Simulation summary

r2SCAN+U gives RaW(PO₄)₂ [C2/m, No. 12] a distance between the nearest phosphorus and oxygen atoms of 1.51 Å, a distance between the nearest tungsten and oxygen atoms of 1.97 Å and a distance between the nearest radium and oxygen atoms of 2.87 Å.

r2SCAN+rVV10 predicts that copper indium tin selenide (CuInSnSe₄) [Imma, No. 74] has a distance between the nearest copper and selenium atoms of 2.40 Å, a distance between the nearest tin and selenium atoms of 2.70 Å and a distance between the nearest indium and selenium atoms of 2.72 Å.

r²SCAN gives Ba(BF₄)F [Amm2, No. 38] a distance between the nearest boron and fluorine atoms of 1.39 Å and a distance between the nearest barium and fluorine atoms of 2.60 Å.

r2SCAN+rVV10 gives Rb3Dy3HfS8 [R-3m] a distance between the nearest hafnium and sulfur atoms of 2.58 Å, a distance between the nearest dysprosium and sulfur atoms of 2.72 Å and a distance between the nearest rubidium and sulfur atoms of 3.29 Å.

r2SCAN+rVV10 gives GaSnO₂Cl [P2₁/m, No. 11] a distance between the nearest gallium and oxygen atoms of 1.90 Å, a distance between the nearest gallium and chlorine atoms of 2.15 Å and a distance between the nearest tin and oxygen atoms of 2.24 Å.

r2SCAN+rVV10 predicts that potassium strontium promethium chloride (KSrPmCl₆) [P3̄1c, No. 163] has a distance between the nearest promethium and chlorine atoms of 2.72 Å, a distance between the nearest strontium and chlorine atoms of 2.88 Å and a distance between the nearest potassium and chlorine atoms of 3.11 Å.

r²SCAN gives the La-Au-Ga compound LaAuGa₃ [I4̄m2, No. 119] a shortest Ga–Ga bond length of 2.49 Å, a distance between the nearest gold and gallium atoms of 2.61 Å and a distance between the nearest lanthanum and gallium atoms of 3.31 Å.

r²SCAN predicts that calcium copper germanide (CaCuGe) [Pnma, No. 62] has a distance between the nearest copper and germanium atoms of 2.48 Å, a distance between the nearest calcium and copper atoms of 2.95 Å and a distance between the nearest calcium and germanium atoms of 2.99 Å.

r²SCAN gives TlB₃O₆ [C2, No. 5] a distance between the nearest boron and oxygen atoms of 1.33 Å and a distance between the nearest thallium and oxygen atoms of 2.22 Å.

r2SCAN+U predicts that thulium iron oxide (TmFe₂O₄) [C2/m, No. 12] has a distance between the nearest iron and oxygen atoms of 1.96 Å and a distance between the nearest thulium and oxygen atoms of 2.24 Å.

r²SCAN predicts that LiPaGeS4 [Imma] has a distance between the nearest lithium and sulfur atoms of 2.55 Å, a distance between the nearest protactinium and sulfur atoms of 2.58 Å and a distance between the nearest germanium and sulfur atoms of 2.69 Å.

r²SCAN gives the Sr-Cu-Zn-Al compound Sr₂Cu₃ZnAl₄ [P4̄m2, No. 115] a distance between the nearest copper and aluminum atoms of 2.53 Å, a distance between the nearest zinc and aluminum atoms of 2.54 Å and a distance between the nearest strontium and aluminum atoms of 3.30 Å.

r2SCAN+rVV10 predicts that Ba₄Te₃Br₂ [C2/m, No. 12] has a distance between the nearest barium and bromine atoms of 3.27 Å and a distance between the nearest barium and tellurium atoms of 3.41 Å.

r2SCAN+U gives Ca2Cr(PO4)2·2H2O [P-1] a distance between the nearest hydrogen and oxygen atoms of 0.99 Å, a distance between the nearest phosphorus and oxygen atoms of 1.52 Å, a distance between the nearest chromium and oxygen atoms of 2.02 Å and a distance between the nearest calcium and oxygen atoms of 2.35 Å.

r²SCAN predicts that the La-Ni-Zn-Al compound LaNi₃ZnAl [P2/m, No. 10] has a distance between the nearest nickel and aluminum atoms of 2.49 Å, a shortest Ni–Ni bond length of 2.49 Å, a distance between the nearest nickel and zinc atoms of 2.56 Å and a distance between the nearest lanthanum and nickel atoms of 2.97 Å.

r2SCAN+rVV10 gives La₂SbP [P4/mmm, No. 123] a distance between the nearest lanthanum and phosphorus atoms of 3.15 Å and a distance between the nearest lanthanum and antimony atoms of 3.15 Å.

r2SCAN+rVV10 gives barium gold nitride (Ba₈AuN₂) [C2/m, No. 12] a distance between the nearest barium and nitrogen atoms of 2.46 Å and a distance between the nearest barium and gold atoms of 3.23 Å.

r²SCAN gives RbK₃Sb₂O₅ [Cm, No. 8] a distance between the nearest antimony and oxygen atoms of 1.91 Å, a distance between the nearest potassium and oxygen atoms of 2.60 Å and a distance between the nearest rubidium and oxygen atoms of 2.91 Å.

r²SCAN gives potassium bismuth oxide (K₄Bi₂O₅) [P1̄, No. 2] a distance between the nearest bismuth and oxygen atoms of 2.03 Å and a distance between the nearest potassium and oxygen atoms of 2.63 Å.

r²SCAN predicts that rubidium lithium tantalum oxide (RbLi₃Ta₄O₁₂) [Im3̄, No. 204] has a distance between the nearest tantalum and oxygen atoms of 1.99 Å, a distance between the nearest lithium and oxygen atoms of 2.16 Å and a distance between the nearest rubidium and oxygen atoms of 2.75 Å.

r2SCAN+rVV10 predicts that CuSbS2 [P-1] has a distance between the nearest copper and sulfur atoms of 2.20 Å and a distance between the nearest antimony and sulfur atoms of 2.47 Å.

r²SCAN predicts that calcium zinc oxide (Ca₂ZnO₃) [Immm, No. 71] has a distance between the nearest zinc and oxygen atoms of 2.20 Å and a distance between the nearest calcium and oxygen atoms of 2.28 Å.

r2SCAN+U gives RbNa2NpI6 [R3] a distance between the nearest neptunium and iodine atoms of 3.15 Å, a distance between the nearest sodium and iodine atoms of 3.18 Å and a distance between the nearest rubidium and iodine atoms of 3.57 Å.

r²SCAN predicts that strontium nickel zirconium sulfide (SrNiZrS₃) [Cmcm, No. 63] has a distance between the nearest nickel and sulfur atoms of 2.26 Å, a distance between the nearest zirconium and sulfur atoms of 2.57 Å and a distance between the nearest strontium and sulfur atoms of 2.93 Å.

r2SCAN+rVV10 gives strontium lanthanum silver telluride (SrLaAgTe₃) [C2/m, No. 12] a distance between the nearest silver and tellurium atoms of 2.85 Å, a distance between the nearest lanthanum and tellurium atoms of 3.19 Å and a distance between the nearest strontium and tellurium atoms of 3.32 Å.

r²SCAN gives orthorhombic perovskite MgTiO3 [Pnma] a distance between the nearest titanium and oxygen atoms of 1.94 Å and a distance between the nearest magnesium and oxygen atoms of 2.04 Å.

r2SCAN+rVV10 gives francium osmium chloride (Fr₂OsCl₆) [Fm3̄m, No. 225] a distance between the nearest osmium and chlorine atoms of 2.35 Å and a distance between the nearest francium and chlorine atoms of 3.64 Å.

r²SCAN gives strontium rhodium ruthenium oxide (Sr₂RhRuO₆) [C2/m, No. 12] a distance between the nearest ruthenium and oxygen atoms of 1.96 Å, a distance between the nearest rhodium and oxygen atoms of 2.02 Å and a distance between the nearest strontium and oxygen atoms of 2.46 Å.

r2SCAN+U gives RbFeIrO6 [C2] a distance between the nearest iridium and oxygen atoms of 1.80 Å, a distance between the nearest iron and oxygen atoms of 1.83 Å and a distance between the nearest rubidium and oxygen atoms of 2.86 Å.

r²SCAN predicts that the La-Mg-Co compound La₂MgCo₂ [P4/mbm, No. 127] has a shortest Co–Co bond length of 2.27 Å, a distance between the nearest lanthanum and cobalt atoms of 3.03 Å and a distance between the nearest magnesium and cobalt atoms of 3.21 Å.

r²SCAN predicts that the Nd-Au-Al compound NdAu₃Al₇ [R3̄c, No. 167] has a distance between the nearest gold and aluminum atoms of 2.58 Å and a distance between the nearest neodymium and gold atoms of 3.26 Å.

r2SCAN+U predicts that calcium cobalt niobium oxide (Ca₂CoNb₂O₈) [C2/c, No. 15] has a distance between the nearest niobium and oxygen atoms of 1.85 Å, a distance between the nearest cobalt and oxygen atoms of 2.09 Å and a distance between the nearest calcium and oxygen atoms of 2.21 Å.